First-principles data

Compound; Space group; System; Functional; Remark; Calculated bandgap [eV]
In2Ga2BAs5; R3m; -; DFT-LDA; -; 0.0
In8P7N; P3m1; -; HSE; -; 0.5
La2GeI2; R-3m; -; PBEsol+D3(BJ); -; 0.1
InY5Se4(001) surface; I4/m; d_slab = 8.7 Å; HSE; doubtful; 0.2
MgRbSb(100) surface; P4/nmm; d_slab = 12.1 Å; HSE; -; 1.4
Pt2SnO6; C2/m; -; r²SCAN+D3(BJ); -; 1.9
Al3Ni2Pd(110) surface; P4/mmm; d_slab = 4.1 Å; HSE; -; 0.0
PtTiO4; I41md; -; HSEsol; -; 2.3
In6P2As3Sb; Pmm2; -; SCAN+rVV10; -; 0.0
AlY6Te2(10-10) surface; P-62m; d_slab = 21.3 Å; r²SCAN+SOC; -; 0.0
IrTaHf2(110) surface; P4/mmm; d_slab = 6.9 Å; HSEsol; -; 0.0
Pd8SbTe2(100) surface; C2/m; d_slab = 7.1 Å; PBEsol+DMFT; -; 0.0